tetragonal Na4OI2(001) with a rhombohedral PtCoO2(11-20) overlayer by r²SCAN+rVV10 (remark: this method failed a lab check: work of separation) => interface separation energy 0.766 J/m²
cubic strontium titanate (110) with a cubic lanthanum oxide (110) overlayer by r²SCAN+rVV10 => interface separation energy 1.63 J/m², shortest interfacial contact distance 1.92 Å, interfacial dipole -2.29 eV
hexagonal cadmium sulfide (10-10)/tetragonal Ba2ZnN2(110) heterointerface, fit 3 by r²SCAN+rVV10 with HSE06 band edges => valence band offset ΔE_v (positive if lower in Ba2ZnN2) -1.40 eV, conduction band offset ΔE_c (positive if lower in Ba2ZnN2) -0.391 eV
zinc blende GaP by r²SCAN+rVV10 => shear modulus G 58 GPa, E 143 GPa; vs expt.: shear modulus 56.5 GPa, Young's modulus 139 GPa (polycrystal, 298 K)
MoPt2-type VPt2 (Immm) by r²SCAN+rVV10 => work of adhesion to the MgO(001) surface from r2SCAN with the rVV10 van der Waals correction 0.93 J/m², r2SCAN+rVV10 interface energy with MgO(001) 2.95 J/m², ratio of work of adhesion to work of cohesion for the interface with MgO(001) (DFT, r2SCAN+rVV10) 0.18
amorphous La0.5Ti0.5O1.5N0.17 on 4H-SiC by r²SCAN with hybrid band edges (remark: a learned potential made the glass; this method failed a lab check: barrier for electrons) => conduction band offset ΔE_c (positive if lower in 4H-SiC) -0.134 eV
hexagonal cadmium(0001) with a cubic PtSn2(111) overlayer by r²SCAN+rVV10 => interface separation energy 0.964 J/m², shortest interfacial contact distance 2.87 Å, contact potential difference Φ(PtSn2) − Φ(Cd) 0.515 eV
hexagonal InGaO3(0001)/orthorhombic lanthanum indate (110) heterointerface by r²SCAN+rVV10 with HSE06 band edges => valence band offset ΔE_v (positive if lower in LaInO3) -1.23 eV, conduction band offset ΔE_c (positive if lower in LaInO3) -2.28 eV
cobalt disilicide on a beryllium telluride (001) substrate by r²SCAN with HSE06 band edges (remark: this method failed a lab check: a barrier's change between two contacts on one III–V crystal; this method failed a lab check: a barrier's change between two nitrides or other such compounds on Si or Ge) => Φ_Bn 2.16 eV, Φ_Bp 0.245 eV
P3121 B2O3(10-11) on Pm-3m BaSnO3(110), fit 2 by r²SCAN+rVV10 => interface separation energy 1.06 J/m², shortest interfacial contact distance 1.43 Å, interfacial dipole 1.12 eV
trigonal Ge2As2Te5(0001) with a monoclinic molybdenum ditelluride (001) overlayer by r²SCAN+rVV10 => shortest interfacial contact distance 3.79 Å, interfacial dipole 0.165 eV
1L-tungsten diselenide/1L-hafnium nitride iodide by r²SCAN+rVV10 with HSE06 band edges (remark: this method failed a lab check: barrier for holes) => valence band offset ΔE_v (positive if lower in WSe2) 0.00433 eV
hexagonal lithium peroxide (0001) with a hexagonal carbon(0001) overlayer by r²SCAN+rVV10 => shortest interfacial contact distance 2.50 Å, interfacial dipole 0.825 eV
BaCu2Ge (Pmmn), (100) facet by r2SCAN => work function 2.91 eV
cubic bismuth iridate (110) contact on cubic barium zirconate (110) by r²SCAN+rVV10 with HSE06 band edges (remark: this method failed a lab check: a barrier's change between two metals on one substrate) => Φ_Bn 2.03 eV, Φ_Bp 2.65 eV
P4/nmm BiOCl(001) on Fd-3m Ge(100) by r²SCAN+rVV10 => interface separation energy 0.408 J/m², shortest interfacial contact distance 2.72 Å, interfacial dipole -0.0213 eV